{"compound": "cyclo[CH₂CH₂CH₂CH₂CH]* → cyclo[CH₂CH₂CH₂CHCH]* + H* on Si/Ti-terminated Ti₅Si₃(0001)", "method": "harmonic transition-state theory on r2SCAN+rVV10//rev-vdW-DF2", "remark": "the same calculation in rev-vdW-DF2 missed its lab check on barriers; run without spin, with rev-vdW-DF2's change with spin added; the program warned about an electronic state", "log10 of the forward rate constant in s⁻¹ (200 °C)": 5.0, "log10 of the forward rate constant in s⁻¹ (300 °C)": 6.4, "log10 of the forward rate constant in s⁻¹ (400 °C)": 7.4, "log10 of the backward rate constant in s⁻¹ (300 °C, per site at unit coverages)": -1.6}
{"compound": "the reaction MoO(OH)* → MoO2* + H* on Si-terminated Mo3Si(110)", "method": "harmonic transition-state theory on optB88-vdW//rev-vdW-DF2", "remark": "the same calculation in rev-vdW-DF2 missed its lab check on barriers", "log10 of the forward rate constant in s⁻¹ (200 °C)": 4.5, "log10 of the forward rate constant in s⁻¹ (300 °C)": 6.0, "log10 of the forward rate constant in s⁻¹ (400 °C)": 7.0, "log10 of the backward rate constant in s⁻¹ (300 °C, per site at unit coverages)": 2.9}
{"compound": "H* + BCl* → B* + HCl* on Rh(211)", "method": "harmonic transition-state theory on r2SCAN+rVV10//rev-vdW-DF2", "remark": "the same calculation in rev-vdW-DF2 missed its lab check on barriers; freeing the products takes more than this barrier; probably too high; only an estimate, as no saddle converged; the slab's lower magnetic state isn't used; a reactant or product has no intact minimum", "log10 of the forward rate constant in s⁻¹ (200 °C, per site at unit coverages)": 1.2, "log10 of the forward rate constant in s⁻¹ (300 °C, per site at unit coverages)": 3.6, "log10 of the forward rate constant in s⁻¹ (400 °C, per site at unit coverages)": 5.3}
{"compound": "reaction COH(a) → CO(a) + H(a) on Al-terminated γ-TiAl(110)", "method": "harmonic transition-state theory on rev-vdW-DF2", "remark": "this method missed its lab check on barriers", "log10 of the forward rate constant in s⁻¹ (200 °C)": 7.3, "log10 of the forward rate constant in s⁻¹ (300 °C)": 8.3, "log10 of the forward rate constant in s⁻¹ (400 °C)": 9.1, "log10 of the backward rate constant in s⁻¹ (300 °C, per site at unit coverages)": -0.7}
{"compound": "CH₃C* + O* → CH₂C* + OH* on Mo(321)", "method": "harmonic transition-state theory on rev-vdW-DF2", "remark": "this method missed its lab check on barriers", "log10 of the forward rate constant in s⁻¹ (200 °C, per site at unit coverages)": 1.2, "log10 of the forward rate constant in s⁻¹ (300 °C, per site at unit coverages)": 3.2, "log10 of the forward rate constant in s⁻¹ (400 °C, per site at unit coverages)": 4.7, "log10 of the backward rate constant in s⁻¹ (300 °C, per site at unit coverages)": 4.8}
{"compound": "the reaction AlH(iPr-amd)* → AlH* + iPr-amd* on Cu(111)", "system": "iPr-amd: N,N'-diisopropylacetamidinate", "method": "harmonic transition-state theory on rev-vdW-DF2", "remark": "this method missed its lab check on barriers; DFT didn't follow the whole path", "log10 of the forward rate constant in s⁻¹ (200 °C)": -4.5, "log10 of the forward rate constant in s⁻¹ (300 °C)": -1.6, "log10 of the forward rate constant in s⁻¹ (400 °C)": 0.4, "log10 of the backward rate constant in s⁻¹ (300 °C, per site at unit coverages)": 11.5}
{"compound": "elementary step SiCl₂* → SiCl* + Cl* on Si-covered Ru(0001) with 15.7 preadsorbed Si atoms per nm²", "system": "slab area 1.02 × 10⁻¹⁴ cm² per cell", "method": "harmonic transition-state theory on optB88-vdW//rev-vdW-DF2", "remark": "the same calculation in rev-vdW-DF2 missed its lab check on clean surfaces' barriers; the layer is metastable", "log10 of the forward rate constant in s⁻¹ (200 °C)": 9.0, "log10 of the forward rate constant in s⁻¹ (300 °C)": 9.6, "log10 of the forward rate constant in s⁻¹ (400 °C)": 10.0, "log10 of the backward rate constant in s⁻¹ (300 °C, per site at unit coverages)": 8.8, "log10 of the reaction probability per collision from the gas (300 °C)": 0.0}
{"compound": "the reaction Ru(EtCp)2* + H* → Ru(EtCp)* + EtCpH* on Al-terminated RuAl(100)", "system": "EtCpH: 1-ethylcyclopentadiene", "method": "harmonic transition-state theory on r2SCAN+rVV10//rev-vdW-DF2", "remark": "the same calculation in rev-vdW-DF2 missed its lab check on barriers; only an estimate, as no saddle converged", "log10 of the forward rate constant in s⁻¹ (200 °C, per site at unit coverages)": -11.6, "log10 of the forward rate constant in s⁻¹ (300 °C, per site at unit coverages)": -7.4, "log10 of the forward rate constant in s⁻¹ (400 °C, per site at unit coverages)": -4.5, "log10 of the backward rate constant in s⁻¹ (300 °C, per site at unit coverages)": -20.1}
{"compound": "Ta–ligand bond scission in Ta((CH₃)₃CN)* forming Ta* and (CH₃)₃CN* on TaSi₂(10-12) with Si termination", "method": "harmonic transition-state theory on rev-vdW-DF2", "remark": "this method missed its lab check on barriers", "log10 of the forward rate constant in s⁻¹ (200 °C)": 0.9, "log10 of the forward rate constant in s⁻¹ (300 °C)": 3.0, "log10 of the forward rate constant in s⁻¹ (400 °C)": 4.5, "log10 of the backward rate constant in s⁻¹ (300 °C, per site at unit coverages)": 9.0}
{"compound": "*WOF₃ → *WOF₂ + *F over W(110)", "method": "harmonic transition-state theory on RPBE//rev-vdW-DF2", "log10 of the forward rate constant in s⁻¹ (200 °C)": 5.0, "log10 of the forward rate constant in s⁻¹ (300 °C)": 6.4, "log10 of the forward rate constant in s⁻¹ (400 °C)": 7.4, "log10 of the backward rate constant in s⁻¹ (300 °C, per site at unit coverages)": 6.9}
{"compound": "H₂O* + O* → 2 OH* on the Al-terminated Al₃Ta(110) surface", "method": "harmonic transition-state theory on r2SCAN+rVV10//rev-vdW-DF2", "remark": "the same calculation in rev-vdW-DF2 missed its lab check on barriers", "log10 of the forward rate constant in s⁻¹ (200 °C, per site at unit coverages)": 10.2, "log10 of the forward rate constant in s⁻¹ (300 °C, per site at unit coverages)": 10.5, "log10 of the forward rate constant in s⁻¹ (400 °C, per site at unit coverages)": 10.7, "log10 of the backward rate constant in s⁻¹ (300 °C, per site at unit coverages)": 3.9}
{"compound": "elementary step N(CH₃)₂* → CH₃NCH₂* + H* on the N-terminated (10-11) surface of ε-phase TaN", "method": "harmonic transition-state theory on rev-vdW-DF2", "remark": "this method missed its lab check on barriers", "log10 of the forward rate constant in s⁻¹ (200 °C)": 3.9, "log10 of the forward rate constant in s⁻¹ (300 °C)": 5.5, "log10 of the forward rate constant in s⁻¹ (400 °C)": 6.5, "log10 of the backward rate constant in s⁻¹ (300 °C, per site at unit coverages)": -4.8}
{"compound": "formation of MoNF₄* and F* from MoNF₅* on the Mo/N-terminated β-Mo₂N(001) slab", "method": "harmonic transition-state theory on rev-vdW-DF2", "remark": "this method missed its lab check on barriers", "log10 of the forward rate constant in s⁻¹ (200 °C)": 7.1, "log10 of the forward rate constant in s⁻¹ (300 °C)": 8.2, "log10 of the forward rate constant in s⁻¹ (400 °C)": 8.9, "log10 of the backward rate constant in s⁻¹ (300 °C, per site at unit coverages)": -4.3}
{"compound": "reaction Al(iPr-amd)(CH3)* → Al(CH3)* + iPr-amd* on Al-terminated θ-CuAl2(001)", "system": "iPr-amd: N,N'-diisopropylacetamidinate", "method": "harmonic transition-state theory on RPBE//rev-vdW-DF2", "remark": "the saddle has no imaginary mode on a rigid slab", "log10 of the forward rate constant in s⁻¹ (200 °C)": 4.3, "log10 of the forward rate constant in s⁻¹ (300 °C)": 5.8, "log10 of the forward rate constant in s⁻¹ (400 °C)": 6.8, "log10 of the backward rate constant in s⁻¹ (300 °C, per site at unit coverages)": -2.5}
{"compound": "formation of surface-bound cyclopentadienyl and SiI₂ from adsorbed cyclo[CH(SiI₂)CHCHCHCH] on the Ni termination of δ-Ni₂Si(100) (lattice constants b < a < c)", "method": "harmonic transition-state theory on rev-vdW-DF2", "remark": "this method missed its lab check on barriers", "log10 of the forward rate constant in s⁻¹ (200 °C)": -0.2, "log10 of the forward rate constant in s⁻¹ (300 °C)": 2.4, "log10 of the forward rate constant in s⁻¹ (400 °C)": 4.2}
{"compound": "reaction of adsorbed SiN(CH₃)₂ with adsorbed H to give adsorbed HN(CH₃)₂ and adsorbed Si on the (111) surface of NiSi terminated by both Ni and Si", "method": "harmonic transition-state theory on rev-vdW-DF2", "remark": "this method missed its lab check on barriers; the saddle is only one stage's, and another may be higher; a much lower path may exist; DFT didn't follow the whole path", "log10 of the forward rate constant in s⁻¹ (200 °C, per site at unit coverages)": -4.8, "log10 of the forward rate constant in s⁻¹ (300 °C, per site at unit coverages)": -1.5, "log10 of the forward rate constant in s⁻¹ (400 °C, per site at unit coverages)": 0.8, "log10 of the backward rate constant in s⁻¹ (300 °C, per site at unit coverages)": -1.2}